r2SCAN with spin-orbit coupling, by independent particles and with the shift to HSE06's gap run on CsRbBr6 in I422, gap: HSE06, wavelength: 589, thickness: 500 finished: variation of the optical absorption onset with polarisation (SOC included) = 2.05 eV, α at 589 nm with spin–orbit interaction = 0.00 per μm, maximum theoretical photovoltaic efficiency of a 500 nm thick absorber layer including spin-orbit coupling = 3.9 %, independent-particle electronic dielectric constant ε∞ with SOC = 4.43, constringence including spin-orbit effects = 3.8
r2SCAN with spin-orbit coupling, by independent particles and with the shift to HSE06's gap run on WSi2P4 in P63/mmc, No. 194, gap: HSE06, wavelength: 589, thickness: 500 finished: variation of the optical absorption onset with polarisation (SOC included) = 1.49 eV, α at 589 nm with spin–orbit interaction = 10.74 per μm, maximum theoretical photovoltaic efficiency of a 500 nm thick absorber layer including spin-orbit coupling = 15.1 %, independent-particle electronic dielectric constant ε∞ with SOC = 14.38